HfCuGeSi in P4/nmm, #129; MACE-MPA-0 (machine-learned potential); elastic stiffness constant C44 92.22 GPa; Voigt-Reuss-Hill Poisson ratio ν_VRH 0.244; longitudinal wave speed cL in a polycrystal 5.018 km s⁻¹; isotropic aggregate VS 2.918 km s⁻¹; Debye temperature derived from elastic moduli 384.2 K
YPd2Mg3 in P6/mmm; MACE-MPA-0 (machine-learned potential); elastic stiffness constant C44 38.10 GPa; Voigt-Reuss-Hill Poisson ratio ν_VRH 0.292; longitudinal wave speed cL in a polycrystal 4.518 km s⁻¹; isotropic aggregate VS 2.447 km s⁻¹; Debye temperature derived from elastic moduli 297.6 K
AgGaS2 in P-4m2, on the lattice of AgGaSe2; PET-OMat-S (machine-learned potential); elastic stiffness constant C44 19.23 GPa; Voigt-Reuss-Hill Poisson ratio ν_VRH 0.202; longitudinal wave speed cL in a polycrystal 3.629 km s⁻¹; isotropic aggregate VS 2.217 km s⁻¹; Debye temperature derived from elastic moduli 246.7 K [expt.: unstrained AgGaS2 (I-42d): Poisson's ratio 0.37, Debye temperature 255 K (T -> 0 K)]
Fe₂AsTe in P6₃/mmc, #194; MACE-MPA-0 (machine-learned potential); elastic stiffness constant C44 25.44 GPa; Voigt-Reuss-Hill Poisson ratio ν_VRH 0.316; longitudinal wave speed cL in a polycrystal 2.990 km s⁻¹; isotropic aggregate VS 1.550 km s⁻¹; Debye temperature derived from elastic moduli 203.2 K
Hf₄FeIr₃ in I4/mmm, #139; r²SCAN (remark: doubtful); elastic stiffness constant C44 74.02 GPa; Voigt-Reuss-Hill Poisson ratio ν_VRH 0.365; longitudinal wave speed cL in a polycrystal 4.130 km s⁻¹; isotropic aggregate VS 1.903 km s⁻¹; Debye temperature derived from elastic moduli 247.8 K
YCoOsGe2 in I-4m2; MACE-MPA-0 (machine-learned potential); elastic stiffness constant C44 59.00 GPa; Voigt-Reuss-Hill Poisson ratio ν_VRH 0.304; longitudinal wave speed cL in a polycrystal 4.703 km s⁻¹; isotropic aggregate VS 2.497 km s⁻¹; Debye temperature derived from elastic moduli 322.3 K
ordered Sr₂Zn₀.₅Cd₀.₅Sn₂OS₆ in P-4, #81, lattice parameters set to Sr₄ZnCdGe₄O₂S₁₂ values; MACE-MPA-0 (machine-learned potential); elastic stiffness constant C44 20.13 GPa; Voigt-Reuss-Hill Poisson ratio ν_VRH 0.309; longitudinal wave speed cL in a polycrystal 4.507 km s⁻¹; isotropic aggregate VS 2.370 km s⁻¹; Debye temperature derived from elastic moduli 271.8 K
BaNi₃Si in P4/nmm, #129; SevenNet-0 (machine-learned potential); elastic stiffness constant C44 29.55 GPa; Voigt-Reuss-Hill Poisson ratio ν_VRH 0.344; longitudinal wave speed cL in a polycrystal 4.558 km s⁻¹; isotropic aggregate VS 2.220 km s⁻¹; Debye temperature derived from elastic moduli 283.5 K
ordered In₀.₂Ga₀.₂Al₀.₆Sb in R3m, #160, ordered, space group R3m, 21% unlike pairs; PET-MAD-S 1.6 (machine-learned potential); elastic stiffness constant C44 21.87 GPa; highest Γ-point phonon frequency of the simulation cell 320.7 cm^-1; relative energy vs. the R3m ordering with 14% heteroatomic pairs -0.352 meV per atom; Voigt-Reuss-Hill Poisson ratio ν_VRH 0.279; HV (empirical estimate) 3.780 GPa; longitudinal wave speed cL in a polycrystal 4.141 km s⁻¹
BeMnO₂ in I-42d, #122; HSE (remark: not the ground state); elastic stiffness constant C44 107.9 GPa; highest spin magnetic moment among all atomic sites 4.520 Bohr magnetons; Voigt-Reuss-Hill Poisson ratio ν_VRH 0.321; longitudinal wave speed cL in a polycrystal 7.801 km s⁻¹; isotropic aggregate VS 4.010 km s⁻¹; Debye temperature derived from elastic moduli 628.9 K
AgZn₂GaTe₄ in I-42m, #121; SevenNet-0 (machine-learned potential); elastic stiffness constant C44 17.07 GPa; Voigt-Reuss-Hill Poisson ratio ν_VRH 0.354; longitudinal wave speed cL in a polycrystal 3.184 km s⁻¹; isotropic aggregate VS 1.513 km s⁻¹; Debye temperature derived from elastic moduli 162.0 K
In₄GeBi₂Te in I-42m, #121, lattice parameters set to In₄GeSb₂Te values; GGA-PBEsol; elastic stiffness constant C44 20.08 GPa; Voigt-Reuss-Hill Poisson ratio ν_VRH 0.350; longitudinal wave speed cL in a polycrystal 3.207 km s⁻¹; isotropic aggregate VS 1.541 km s⁻¹; Debye temperature derived from elastic moduli 160.1 K
IrCo₄Ag₃ in P3m1, #156; PET-OMat-S (machine-learned potential); elastic stiffness constant C44 29.57 GPa; Voigt-Reuss-Hill Poisson ratio ν_VRH 0.351; longitudinal wave speed cL in a polycrystal 4.391 km s⁻¹; isotropic aggregate VS 2.103 km s⁻¹; Debye temperature derived from elastic moduli 292.3 K
Al₄GeSb₂Se in I-42m, #121; PET-MAD-S 1.6 (machine-learned potential); elastic stiffness constant C44 40.09 GPa; Voigt-Reuss-Hill Poisson ratio ν_VRH 0.265; longitudinal wave speed cL in a polycrystal 4.948 km s⁻¹; isotropic aggregate VS 2.799 km s⁻¹; Debye temperature derived from elastic moduli 310.9 K
Mn₂Ta₂CSi₂ in I4/mmm, #139; HSE (remark: doubtful); elastic stiffness constant C44 69.72 GPa; Voigt-Reuss-Hill Poisson ratio ν_VRH 0.232; longitudinal wave speed cL in a polycrystal 5.644 km s⁻¹; isotropic aggregate VS 3.335 km s⁻¹; Debye temperature derived from elastic moduli 458.8 K
Ag₃TlGa₂Te₆ in I-4, #82; PET-OMAD-S (machine-learned potential); elastic stiffness constant C44 21.57 GPa; Voigt-Reuss-Hill Poisson ratio ν_VRH 0.345; longitudinal wave speed cL in a polycrystal 3.215 km s⁻¹; isotropic aggregate VS 1.563 km s⁻¹; Debye temperature derived from elastic moduli 165.8 K
Cr₅W₂ in I4/mmm, #139; PET-OMat-S (machine-learned potential); elastic stiffness constant C44 91.07 GPa; Voigt-Reuss-Hill Poisson ratio ν_VRH 0.285; longitudinal wave speed cL in a polycrystal 5.579 km s⁻¹; isotropic aggregate VS 3.059 km s⁻¹; Debye temperature derived from elastic moduli 431.3 K
Li₂SiTeO₆ in R3, #146; PET-OMat-S (machine-learned potential); elastic stiffness constant C44 8.61 GPa; Voigt-Reuss-Hill Poisson ratio ν_VRH 0.309
GaAl₂B₂Sb₅ in R3m, #160; PET-MAD-S 1.6 (machine-learned potential); elastic stiffness constant C44 34.28 GPa; Voigt-Reuss-Hill Poisson ratio ν_VRH 0.246; HV (empirical estimate) 5.842 GPa; longitudinal wave speed cL in a polycrystal 4.750 km s⁻¹; isotropic aggregate VS 2.757 km s⁻¹; Debye temperature derived from elastic moduli 313.2 K
TiSnS₂Se₂ in P-3m1, #164; rev-vdW-DF2; elastic stiffness constant C44 7.85 GPa; Voigt-Reuss-Hill Poisson ratio ν_VRH 0.268
MgZrPd in P-62m, #189; SevenNet-l3i5 (machine-learned potential); elastic stiffness constant C44 33.09 GPa; Voigt-Reuss-Hill Poisson ratio ν_VRH 0.446; longitudinal wave speed cL in a polycrystal 4.307 km s⁻¹; isotropic aggregate VS 1.347 km s⁻¹; Debye temperature derived from elastic moduli 170.4 K
Hg2ZnSTe2 in I-4m2; optPBE-vdW; elastic stiffness constant C44 17.69 GPa; Voigt-Reuss-Hill Poisson ratio ν_VRH 0.350; longitudinal wave speed cL in a polycrystal 2.961 km s⁻¹; isotropic aggregate VS 1.422 km s⁻¹; Debye temperature derived from elastic moduli 150.8 K
Ta₇Si in I4/mmm, #139; MACE-MPA-0 (machine-learned potential); elastic stiffness constant C44 57.55 GPa; Voigt-Reuss-Hill Poisson ratio ν_VRH 0.412; longitudinal wave speed cL in a polycrystal 4.076 km s⁻¹; isotropic aggregate VS 1.576 km s⁻¹; Debye temperature derived from elastic moduli 205.5 K
Nb₃Ag in P4/nmm, #129; PET-OMat-S (machine-learned potential); elastic stiffness constant C44 15.21 GPa; Voigt-Reuss-Hill Poisson ratio ν_VRH 0.415; longitudinal wave speed cL in a polycrystal 4.491 km s⁻¹; isotropic aggregate VS 1.709 km s⁻¹; Debye temperature derived from elastic moduli 219.4 K